Calculated properties

HSE06 hybrid DFT run on Ag2MgSiTe4 (I-42m) finished: p-type Fermi surface complexity factor calculated with the HSE06 hybrid functional = 0.7, minimum effective mass of holes over all directions at the HSE06 level = 0.45 m₀, largest eigenvalue of the HSE06 hole effective mass tensor = 0.60 m₀, min[E_VB1(k) − E_VB2(k)] for the top two valence bands near the VBM (HSE06) = 0.11 eV, assured hole complexity factor calculated with the HSE06 hybrid functional = 0.7, assured DOS mass md* for holes from HSE06 = 0.40 m₀
r2SCAN meta-GGA run on U2Re (C2/m) finished: bulk modulus B = 185 GPa
r2SCAN meta-GGA run on CdSiP2 (P-4m2) finished: E_f = -0.19 eV/atom; vs measured: CdSiP2 (I-42d): formation enthalpy -0.2819 eV/atom
r2SCAN meta-GGA run on Ca2Pt6B (Fm-3m) finished: magnetic moment = 0.00 μB per atom
r2SCAN meta-GGA run on HfTi5C6 (C2/m) finished: magnetic moment = 0.00 μB per atom
HSE06+D3 run on CdGaSbS (R3m) finished: computed minimum direct energy gap = 0.97 eV, computed electronic band gap Eg with SOC included = 0.74 eV, mass density = 5.34 g cm⁻³, energy relative to competing phases = 14 meV atom⁻¹
DFT (PBEsol) run on Sr5Nb5O17 (Immm), neutral O vacancy finished: vacancy-induced change in total magnetic moment = 0.00 μ_B
r2SCAN meta-GGA run on La3Ge5 (Fdd2) finished: cell volume per atom = 25.2 Å^3/atom